## suspended 2-cation-layer-thick membrane cut parallel to the (110) plane of polar orthorhombic HfO2 (Pmn2_1), indices based on a 3.4 × 5.1 × 3.8 Å unit cell, bare surfaces
one-shot HSE06 on r2SCAN+rVV10 orbitals and geometries results
remark: this method missed its lab check; the k-mesh can miss a band edge
average bulk-referenced IP of the two surfaces: 7.96 eV

## substrate-free Hf0.5Zr0.5O2 film 8 cation layers thick, cut parallel to the (011) plane of the monoclinic P21/c crystal, ordered in alternate Hf and Zr planes, lattice relaxed in the film plane, areas from the initial cut, zero adsorbate coverage
r2SCAN+rVV10 results
remark: the same calculation in HSE06 missed its lab check; the k-mesh can miss a band edge
average bulk-referenced IP of the two surfaces: 6.42 eV

## vacuum-separated ZrO2 (101) slab containing 8 cation planes and constructed from the non-centrosymmetric orthorhombic structure (space group Pca2_1), P ∥ c, OH⁻(ads) on the P+ face and H⁺(ads) on the P− face, 1 of each per 37 Å² cell
one-shot HSE06 on r2SCAN+rVV10 orbitals and geometries results
remark: this method missed its lab check; sensitive to the arrangement of H; the k-mesh can miss a band edge
IP (bulk VBM, P⁺ surface): 6.98 eV
ionization energy from the bulk VBM at the negative polar surface: 6.93 eV